Calculated properties

compound, system, method, remark, quadrupole coupling C_Q of ¹⁷O [MHz], field-gradient asymmetry η
underdense amorphous InGaZnO₄ of density 5.53 g/cm³, "O atom (bonded to 1 In, 1 Ga and 1 Zn; 2.93 Å from the defect) at an O vacancy holding one H (charge +1; as H on metal; the missing O was bonded to 3 Ga and 1 Zn; nearest metals Ga at 2.1 Å, Zn at 2.2 Å, Ga at 2.4 Å, Ga at 2.5 Å and Ga at 3.1 Å)", r2SCAN, such values missed their lab check; a learned potential made the glass; the structure isn't a minimum in HSE06, 5.65, 0.25